r²SCAN+rVV10 run on monoclinic Ge4SeSnTe4 (Cm) (remark: doubtful) finished: electron band mass = 0.22 m₀
rVV10 run on orthorhombic BN (Fmm2), ε_[100] = -2.4%, uniaxial finished: electron band mass = 0.47 m₀
PBE run on monoclinic O5TaV (P2/m), biaxially strained by +1% in the (001) plane (remark: doubtful) finished: electron band mass = 1.45 m₀
GLLB-SC run on TlAlH4 (I4/mcm), +3% biaxial strain in the (001) plane finished: electron band mass = 0.32 m₀
LAK run on zircon GdO4V, ε_biax = +2% in the (110) plane, all other strains zero finished: electron band mass = 1.17 m₀
PBEsol run on YSc2InN4 (Pmm2), -1% biaxial strain in the (001) plane finished: electron band mass = 0.25 m₀
PBEsol run on Hf2S6Zr, sheet, both in-plane lattice constants changed by +0.75% (remark: doubtful) finished: electron band mass = 0.45 m₀
AM05 run on orthorhombic GaN3ScY (Imm2) finished: electron band mass = 0.34 m₀
LAK run on tetragonal Al2BiLaO6 (I-42m), uniaxial ε_[001] = -1.5%, ε⊥ = 0 finished: electron band mass = 0.32 m₀
PBEsol run on orthorhombic As2MgSi (Pna2_1) finished: electron band mass = 0.38 m₀
PBEsol run on orthorhombic MoO9W2 (Cmmm) (remark: doubtful: the gap is so narrow that the bands may be inverted) finished: electron band mass = 0.23 m₀
PBEsol run on trigonal GeO8Si3 (P3), under an applied pressure of 3 GPa finished: electron band mass = 0.60 m₀
PBE run on orthorhombic NbO5Ta (Pmc2_1) (remark: doubtful) finished: electron band mass = 0.64 m₀
GFN1-xTB (tight binding) run on monoclinic B6N5P (Cm), biaxially strained by -2.4% in the (001) plane finished: electron band mass = 1.38 m₀
PBE run on ZnSiO3 (Imm2), +2.4% uniaxial strain along [100] finished: electron band mass = 0.32 m₀
LAK run on tetragonal LaO8Si2Ta (I-4) (remark: doubtful) finished: electron band mass = 4.38 m₀
optB88-vdW run on trigonal MoS3SeW (P3m1), ε_biax = +2% in the (0001) plane, all other strains zero finished: electron band mass = 0.43 m₀
PBEsol run on monoclinic AlGa3O6 (Cm), biaxially strained by +0.8% in the (001) plane finished: electron band mass = 0.27 m₀
LAK run on triclinic S3Si4Sn4Te9 (P1) finished: electron band mass = 0.49 m₀
LDA run on cubic HfO2 (Fm-3m), at 6 GPa finished: electron band mass = 0.78 m₀
PBE run on Ga3SSeTe, sheet, both in-plane lattice constants changed by +0.75% finished: electron band mass = 0.19 m₀
LDA run on ScGaAlN3 (P3m1) finished: electron band mass = 0.46 m₀
PBE run on Li2MgSi2O6 (R-3), at 12 GPa finished: electron band mass = 0.53 m₀
RPBE run on MgCdSnGeO6 (R3), -2% uniaxial strain along [1-100] finished: electron band mass = 0.24 m₀